DFT results

formula & system & theory & remark & result \\
\hline
aqueous acid attack by H3O⁺ on cluster-modeled SiO2 (Si(OH)3-OSiH3) with hydrolytic Si-O bond rupture & associative alternative to the lowest reaction path identified, at 1 M etchant with 6 more explicit waters & r²SCAN-D4/SMD//B3LYP-D4 & this method missed its lab check; probably too high, as the hydronium must stay beside the bond & overall free-energy barrier ΔG‡ (25 °C, largest climb from the reactants or any earlier minimum) 68.8 kJ/mol \\
the aqueous cleavage of the Si-O bond of SiF3-OSiH3 (a cluster model of SiO2) by H3PO4 with H3O⁺ & 3 further explicit waters, etchant at 1 mol/L, its parts already together, associative path & PBE0-D3(BJ)/SMD//B3LYP-D4 & this method missed its lab check; rough, as its top isn't a saddle & overall free-energy barrier ΔG‡ (25 °C, largest climb from the reactants or any earlier minimum) 57.8 kJ/mol; lg(k/s⁻¹) per bond from Eyring theory at 25 °C and c(preassociated etchant) = 1 mol/L 2.7 \\
Al–O bond cleavage in Al(OH)2(H2O)-OAl(OH)2(H2O) (a cluster model of Al2O3) by HCl in aqueous solution & microsolvated by 3 additional H2O, c(preassociated etchant) = 1 mol/L, entering ligand first adds to the metal center & ωB97M-V/SMD//B3LYP-D4 & this method missed its lab check; the vibrations don't confirm a saddle; the metal has fewer neighbors than in many solids, so may react far more easily than its film; the metal may hold too few waters; ωB97M-V's barriers on metals are below measured ones; forms with a further bridge, which can be much lower, were left out & overall free-energy barrier ΔG‡ (25 °C, largest climb from the reactants or any earlier minimum) 52.4 kJ/mol; lg(k/s⁻¹) per bond from Eyring theory at 25 °C and c(preassociated etchant) = 1 mol/L 3.6 \\
the aqueous cleavage of the Si-O bond of SiH2(SiH3)-OH (a cluster model of silicon) by OH⁻ & 3 further explicit waters, etchant at 1 mol/L, associative path & r²SCAN-D4/SMD//B3LYP-D4 & this method missed its lab check & overall free-energy barrier ΔG‡ (25 °C, largest climb from the reactants or any earlier minimum) 50.6 kJ/mol; log10(k_Eyring/s⁻¹) per bond at 25 °C with 1 mol/L etchant 3.9 \\
the aqueous cleavage of the Si-Ge bond of Si(GeH3)(OH)2-GeH3 (a cluster model of SiGe) by HF & 6 further explicit waters, etchant at 1 mol/L, associative path & r²SCAN-D4/SMD//B3LYP-D4 & this method missed its lab check; ωB97M-V's barriers for Ge and SiGe are far above those from measured etch rates & overall free-energy barrier ΔG‡ (25 °C, largest climb from the reactants or any earlier minimum) 48.5 kJ/mol; log10(k_Eyring/s⁻¹) per bond at 25 °C with 1 mol/L etchant 4.3 \\
aqueous reaction of H3PO4 with Zr(OH)3-NHZr(OH)3 (a model cluster for the oxidised surface of zirconium nitride) that breaks the Zr–N bond & 3 extra explicit H2O, [etchant] = 1 M, incoming ligand coordinates to the metal first & r²SCAN-D4/SMD//B3LYP-D4 & this method missed its lab check; the metal has fewer neighbors than in many solids, so may react far more easily than its film; the metal may hold too few waters; ωB97M-V's barriers on metals are below measured ones; forms with a further bridge, which can be much lower, were left out & ΔG‡ at 25 °C (maximum rise in G from the reactants or any prior on- or off-path minimum) 58.2 kJ/mol; log10(k_Eyring/s⁻¹) per bond at 25 °C with 1 mol/L etchant 2.6 \\
aqueous cleavage of the Zn-O bond of Zn(OH)(H2O)2-OZn(OH)(H2O)2 (a cluster model of an oxide of In, Ga, Zn or Sn, such as IGZO or ITO) by NH2OH (by its O) & alternative path (not the lowest found) with the incoming ligand adding to the metal first, 3 extra explicit waters, 1 M etchant & r²SCAN-D4/SMD//B3LYP-D4 & this method missed its lab check; the metal has fewer neighbors than in many solids, so may react far more easily than its film; the metal may hold too few waters; ωB97M-V's barriers on metals are below measured ones; forms with a further bridge, which can be much lower, were left out & overall free-energy barrier ΔG‡ (25 °C, largest climb from the reactants or any earlier minimum) 30.2 kJ/mol \\
Si–N bond cleavage by aqueous HF2⁻ in the silicon nitride cluster model Si(NH2)3-NH2 & associative alternative to the lowest reaction path identified, at 1 M etchant with 2 more explicit waters & r²SCAN-D4/SMD//B3LYP-D4 & this method missed its lab check; ωB97M-V's Si-N barriers are far below those from measured etch rates & overall free-energy barrier ΔG‡ (25 °C, largest climb from the reactants or any earlier minimum) 40.6 kJ/mol \\
Ti–O bond cleavage in Ti(OH)F2-OTi(OH)3 (a cluster model of TiO2) by H3PO4 in aqueous solution & 3 further explicit waters, etchant at 1 mol/L, a second alternative to the lowest path found, a path on which the metal first binds the new group & ωB97M-V/SMD//B3LYP-D4 & this method missed its lab check; the metal has fewer neighbors than in many solids, so may react far more easily than its film; the metal may hold too few waters; ωB97M-V's barriers on metals are below measured ones; forms with a further bridge, which can be much lower, were left out & overall free-energy barrier ΔG‡ (25 °C, largest climb from the reactants or any earlier minimum) 66.7 kJ/mol \\
the aqueous cleavage of the Si-Si bond of SiH2(OH)-SiH3 (a cluster model of silicon) by water (helped by H3PO4) & 3 further explicit waters, etchant at 1 mol/L, an alternative to the lowest path found, associative path & ωB97M-V/SMD//B3LYP-D4 & this method missed its lab check & overall free-energy barrier ΔG‡ (25 °C, largest climb from the reactants or any earlier minimum) 120.5 kJ/mol \\
aqueous-phase reaction Ga(NH2)2(NH3)-NHGa(NH2)2(NH3) + H2O2 breaking the Ga-N bond but not the O-O bond of H2O2 (cluster model of GaN) & 3 extra explicit H2O, [etchant] = 1 M, incoming ligand coordinates to the metal first & ωB97M-V/SMD//B3LYP-D4 & this method missed its lab check; the metal has fewer neighbors than in many solids, so may react far more easily than its film; the metal may hold too few waters; ωB97M-V's barriers on metals are below measured ones; forms with a further bridge, which can be much lower, were left out & overall free-energy barrier ΔG‡ (25 °C, largest climb from the reactants or any earlier minimum) 45.0 kJ/mol; log10(k_Eyring/s⁻¹) per bond at 25 °C with 1 mol/L etchant 4.9 \\
the aqueous cleavage of the Si-N bond of SiH(OH)2-NHSiH3 (a cluster model of silicon nitride) by H2F3⁻ & 3 further explicit waters, etchant at 1 mol/L, associative path & ωB97M-V/C-PCM//B3LYP-D4 & this method missed its lab check; ωB97M-V's Si-N barriers are far below those from measured etch rates & overall free-energy barrier ΔG‡ (25 °C, largest climb from the reactants or any earlier minimum) 53.3 kJ/mol; log10(k_Eyring/s⁻¹) per bond at 25 °C with 1 mol/L etchant 3.5 \\
the aqueous cleavage of the Si-N bond of Si(NH2)3-N(SiH3)2 (a cluster model of silicon nitride) by water (helped by H2PO4⁻) & 3 further explicit waters, etchant at 1 mol/L, associative path & PBE0-D3(BJ)/SMD//B3LYP-D4 & this method missed its lab check; another of the molecules may react from a side branch more easily; a lower path may exist; ωB97M-V's Si-N barriers are far below those from measured etch rates & overall free-energy barrier ΔG‡ (25 °C, largest climb from the reactants or any earlier minimum) 46.0 kJ/mol; log10(k_Eyring/s⁻¹) per bond at 25 °C with 1 mol/L etchant 4.7 \\
aqueous acid attack by H3O⁺ on cluster-modeled SiO2 (Si(OH)F2-OSiH3) with hydrolytic Si-O bond rupture & associative attack at 1 molar etchant, with 2 more water molecules included explicitly & r²SCAN-D4/SMD//B3LYP-D4 & this method missed its lab check; probably too high, as the hydronium must stay beside the bond & overall free-energy barrier ΔG‡ (25 °C, largest climb from the reactants or any earlier minimum) 70.1 kJ/mol; log10(k_Eyring/s⁻¹) per bond at 25 °C with 1 mol/L etchant 0.5 \\
aqueous OH⁻ etching of the Si–O bond of Si(OH)3-OC(O)CH3 (cluster model of deposited SiO2) & associative alternative to the lowest reaction path identified, at 1 M etchant with 3 more explicit waters & ωB97M-V/C-PCM//B3LYP-D4 & this method missed its lab check & overall free-energy barrier ΔG‡ (25 °C, largest climb from the reactants or any earlier minimum) 54.6 kJ/mol \\
the aqueous cleavage of the Si-N bond of Si(OH)3-NHSiH3 (a cluster model of silicon nitride) by H3PO4 & no further explicit waters, etchant at 1 mol/L, associative path & LC-ωPBE-D3(BJ)/SMD//B3LYP-D4 & this method missed its lab check; ωB97M-V's Si-N barriers are far below those from measured etch rates & overall free-energy barrier ΔG‡ (25 °C, largest climb from the reactants or any earlier minimum) 28.6 kJ/mol; log10(k_Eyring/s⁻¹) per bond at 25 °C with 1 mol/L etchant 7.8 \\